| Formula | Symmetry | System | Theory | Remark | Result |
|---|---|---|---|---|---|
| hexagonal La2O3 | - | N_{O}-Al_{La} complex, charge +2, at a 4-fold site of O, C1 symmetry, local vibrational mode: the 5th highest of 5, shared by the defect's Al and N | DFT (r2SCAN) | its lab check passed, but had no case like this | ω_harm 606 cm-1; harmonic vibrational frequency with the defect's ¹⁴N replaced by ¹⁵N 595 cm-1; harmonic frequency ω with an O atom 1.78 Å away from the defect's Al labeled as ¹⁸O instead of ¹⁶O 602 cm-1 |
| α-cristobalite SiO2(101) with 4.9 single silanols per nm² | - | band of the scissor of CH2 bonded to C and N (mixed with the antisymmetric deformation of CH3 bonded to C; 2 modes per cell) at the reacting site after the step O-SiMe3* + SiH2(NEt2)2 → O-SiH2(NEt2)* + SiMe3(NEt2) (earlier: SiMe3(NMe2) binds at O-H and loses NMe2 as HNMe2), 1.6 nm² cell | rev-vdW-DF2 | such values missed their lab check in r2SCAN+rVV10; the product may have lower forms | intensity-weighted average harmonic wavenumber 1447 cm-1 |
| Ru(0001), with a quarter layer of O in hcp hollows (2×2) | - | band of the symmetric Ru-C stretch of CH2 bonded to C and two Ru (mixed with the skeletal bend at CH2 bonded to C and two Ru; one mode per cell) at the reacting site after the step ZnEt2 → ZnEt* + Et*, 1.0 nm² cell | DFT-PBEsol | such values missed their lab check in r2SCAN+rVV10; the product may have lower forms | harmonic vibrational wavenumber ν̃ 413 cm-1 |
| hydroxylated m-HfO2(001) (7.6 μ-OH per nm²) | - | band of the bend of OH bonded to two Hf (the highest in wavenumber of 4 such; 3 modes per cell) at the reacting site before the step O-H* + (O)2HfCl2* → (O)3HfCl* + HCl (earlier: HfCl4 binds at O-H and loses Cl as HCl, then the grafted group loses Cl as HCl to another O-H; one surface proton had also moved), computational cell 1.1 nm² in area | DFT-PBEsol | such values missed their lab check in r2SCAN+rVV10 | intensity-weighted average harmonic wavenumber 1164 cm-1 |
| AlN(10-10), with one OH on each top Al and one H on each top N | - | band of the bend of NH bonded to three Al (mixed with the bend of OH bonded to Al and Mo; the 2nd highest in wavenumber of 3 such; 2 modes per cell) at the reacting site after the step O-H* + MoO2Cl2 → O-MoO2Cl* + HCl, 0.9 nm² cell | rev-vdW-DF2 | the product may have lower forms | intensity-weighted average harmonic wavenumber 931 cm-1 |
| β-Si3N4(0001) surface terminated with 6.0 NH2 and 6.0 NH per nm² | - | band of the twist of CH2 bonded to two C (the higher in wavenumber of 2 such; one mode per cell) at the reacting site after the step Ru(chd)(CO)3 → Ru(chd)(CO)2* + CO (chd = 1,3-cyclohexadiene), computational cell 1.5 nm² in area | rev-vdW-DF2 | such values missed their lab check in r2SCAN+rVV10; the product may have lower forms | harmonic vibrational wavenumber ν̃ 1214 cm-1 |
| pristine Ge(100) in the p(2×2) asymmetric-dimer structure | - | band of the rock of CH3 bonded to Si (mixed with the antisymmetric Si-C stretch of CH3 bonded to Si; the 3rd highest in wavenumber of 3 such; 2 modes per cell) at the reacting site after the step SiMe3(NMe2) → SiMe3* + NMe2*, computational cell 1.3 nm² in area | DFT-PBEsol | the product may have lower forms | intensity-weighted average harmonic wavenumber 658 cm-1 |
| bare Mo(110) | - | band of the bend of CH bonded to two C and three Mo (mixed with the bend of CH bonded to two C, Mo and Pt; the 2nd highest in wavenumber of 4 such; one mode per cell) at the reacting site after the step Pt(MeCp)Me3 → Pt(MeCp)Me2* + Me*, 1.1 nm² cell | rev-vdW-DF2 | such values missed their lab check in r2SCAN+rVV10; other bonds also changed, which the equation doesn't show; the product may have lower forms | harmonic vibrational wavenumber ν̃ 1050 cm-1 |
| α-BeO | - | H_{i}-F_{O} complex, charge -2, Cs symmetry, local vibrational mode: the 3rd highest of 3 | HSE06 at r2SCAN's lattice | - | harmonic vibrational frequency (104-site supercell, single k-point) 1626 cm-1 |
| a-InGaZnO4 surface at a coverage of 6.9 OH/nm² | - | gain peak (mostly the O-H stretch of hydrogen-bonded OH bonded to Si) in the infrared difference spectrum (after less before, reacting groups only, field normal to the surface, 20 cm-1 line width) of the step O-SiH3* + H2O → O-SiH2(OH)* + H2 (earlier: SiH3(NiPr2) binds at O-H and loses NiPr2 as HNiPr2), computational cell 1.2 nm² in area | r2SCAN+rVV10 | such values missed their lab check in r2SCAN+rVV10; one small patch, and a learned potential made the glass; the product may have lower forms | harmonic vibrational wavenumber ν̃ 3064 cm-1 |
| 3C-SiC | - | C_{i}, 3C polytype, charge +1, D2 but nearly D2d symmetry, local vibrational mode: the only one, mainly a stretch of C-C | RPBE at r2SCAN's lattice | - | ω_harm 1556 cm-1 |
| hydroxylated (0001)-oriented wurtzite ZnO surface with 5.6 × 10¹⁴ bridging OH/cm² | - | band of the Hf-O stretch of O bonded to Hf and Zn (one mode per cell) at the reacting site after the step O-H* + HfCl4 → O-HfCl3* + HCl, computational cell 1.1 nm² in area | rev-vdW-DF2 | such values missed their lab check in r2SCAN+rVV10; the slab has an unscreened polarization field; the product may have lower forms | harmonic vibrational wavenumber ν̃ 784 cm-1 |
| zinc-blende GaAs | F-43m | Ga on As's site next to interstitial Li, charge -1, C3v symmetry, local vibrational mode: the 3rd highest of 3, mostly of atoms other than the defect's Li | HSE06 at r2SCAN's lattice | may lie within the host's longitudinal optical band | harmonic vibrational frequency (64-site supercell, single k-point) 304 cm-1 |
| 2H-WSe2 | P63/mmc | N_{Se}-N_{Se} complex, 2H polytype, at the measured lattice, charge 0, Cs symmetry, local vibrational mode: the 3rd highest of 8, shared by the defect's N and N | RPBE | - | ω_harm 573 cm-1 |
| theta-Al2O3 | C2/m | H_{i}-V_{Al} complex, charge -2, Cs symmetry, local vibrational mode: the only one, mainly a stretch of O-H | DFT (r2SCAN) | - | ω_harm 3681 cm-1; harmonic vibrational frequency (100-site supercell, single k-point) 3760 cm-1; harmonic frequency with the defect's H replaced by D 2679 cm-1; harmonic frequency ω with an O atom 0.97 Å away from the defect's H labeled as ¹⁸O instead of ¹⁶O 3669 cm-1 |
| bare rhodium (111) substrate | - | band of the wag of CH2 bonded to C and Rh (mixed with the rock of CH3 bonded to C; one mode per cell) at the reacting site after the step ZnEt2 → ZnEt* + Et*, computational cell 1.0 nm² in area | DFT-PBEsol | such values missed their lab check in r2SCAN+rVV10; the product may have lower forms | harmonic vibrational wavenumber ν̃ 1037 cm-1 |
| alpha-SnO | P4/nmm | interstitial H next to interstitial H, charge +2, C1 symmetry, local vibrational mode: the 4th highest of 6, a bend or wag of H across its bond to O | DFT (r2SCAN) | the structure may be metastable in r2SCAN | ω_harm 1012 cm-1; harmonic vibrational frequency of the doubly deuterated defect (both H → D) 733 cm-1; harmonic frequency ω with an O atom 0.98 Å away from the defect's H labeled as ¹⁸O instead of ¹⁶O 1010 cm-1 |
| Si0.25Ge0.75(001) slab with 2×1 reconstruction and H passivation of the remaining surface sites | - | band of the antisymmetric stretch of H bonded to B and Si (mixed with the symmetric stretch of H bonded to B and Si; one mode per cell) at the reacting site after the step B2H6(g) → BH3* + BH3(g) (at the two atoms of one dimer (bare Si and bare Si)), computational cell 2.5 nm² in area | r2SCAN+rVV10 | the product may have lower forms | harmonic vibrational wavenumber ν̃ 1267 cm-1; harmonic wavenumber with deuterium substituted for hydrogen 899 cm-1 |
| wurtzite GaN | P63mc | Be_{i}-Mg_{Ga} complex, charge +1, Cs symmetry, local vibrational mode: the 2nd highest of 8 | DFT (r2SCAN) | - | ω_harm 808 cm-1 |
| bare aluminum (111) substrate | - | band of the rock of CH3 bonded to N (mixed with the motion of the slab's own bonds; Al-N stretch of N bonded to Al and two C; the 4th highest in wavenumber of 4 such; one mode per cell) at the reacting site after the step SiMe3(NMe2) → SiMe3* + NMe2*, computational cell 1.1 nm² in area | r2SCAN+rVV10 | such values missed their lab check in r2SCAN+rVV10; the product may have lower forms | harmonic vibrational wavenumber ν̃ 382 cm-1; harmonic wavenumber with deuterium substituted for hydrogen 329 cm-1 |
| (111) face of silicon with one hydrogen atom chemisorbed on each outermost atom | - | band of the N-C stretch of CH2 bonded to C and N (mixed with the N-C stretch of CH3 bonded to N; 3 modes per cell) at the reacting site after the step Si-H* + Hf(NEtMe)4 → Si-Hf(NEtMe)3* + HNEtMe, computational cell 1.2 nm² in area | r2SCAN+rVV10 | the product may have lower forms | intensity-weighted average harmonic wavenumber 1175 cm-1 |
| cubic In2O3 | - | Ti_{In}-Si_{In} complex, charge +2, C1 symmetry, local vibrational mode: the 2nd highest of 5 found about its light atoms, mainly a stretch of O-Si | DFT (r2SCAN) | its lab check passed, but had no case like this | ω_harm 779 cm-1; wavenumber ν̃ in the harmonic approximation (Si-30 replacing Si-28 on the defect's Si site) 771 cm-1; harmonic frequency ω with an O atom 1.69 Å away from the defect's Si labeled as ¹⁸O instead of ¹⁶O 759 cm-1 |
| bare MgO(100) surface | - | band of the Si-C stretch of CH3 bonded to Mg and Si (mixed with the symmetric Si-C stretch of CH3 bonded to Si; one mode per cell) at the reacting site after the step SiMe3(NMe2) → SiMe3* + NMe2*, computational cell 1.4 nm² in area | r2SCAN+rVV10 | such values missed their lab check in r2SCAN+rVV10; the product may have lower forms | harmonic vibrational wavenumber ν̃ 607 cm-1; harmonic wavenumber with deuterium substituted for hydrogen 551 cm-1 |
| zinc-blende BAs | - | H_{i}, charge 0, C3v symmetry, local vibrational mode: the highest of 4, mainly a stretch of B-H | DFT (r2SCAN) | rough, as the stretch pulls hard on its neighbours | ω_harm 2355 cm-1; harmonic vibrational frequency (64-site supercell, single k-point) 2334 cm-1; harmonic frequency with the defect's H replaced by D 1706 cm-1; harmonic frequency with ¹⁰B replacing one ¹¹B atom 1.21 Å from the defect's H 2360 cm-1 |
| bare iridium (111) substrate | - | band of the symmetric C-H stretch of CH3 bonded to C (one mode per cell) at the reacting site after the step Ru(EtCp)2 → C14H17Ru* + H* (Ru(EtCp)2 dissociates at a C-H bond of an ethyl's CH3), computational cell 1.0 nm² in area | rev-vdW-DF2 | such values missed their lab check in r2SCAN+rVV10; the product may have lower forms | harmonic vibrational wavenumber ν̃ 2918 cm-1 |
| cubic Sc2O3 | Ia-3 | H_{i}-F_{O} complex, charge -1, C1 symmetry, local vibrational mode: the highest of 3 | HSE06 at r2SCAN's lattice | - | harmonic vibrational frequency (80-site supercell, single k-point) 1450 cm-1 |